DFT results

Ni4Cu9Al11 in Cmmm
functional: r²SCAN
lightness in the CIE L*a*b* color space: 84
CIELAB a* (+ red, − green): 1
CIELAB b*: -1
C*_ab: 1

C8H2I3NO4Pb in P31, no. 144
functional: r2SCAN+rVV10
band gap pressure coefficient: 5.0 meV/GPa
calculated band gap volume deformation potential: -0.11 eV
calculated dE_g^dir/d ln V: -0.11 eV
bulk modulus (K): 22.8 GPa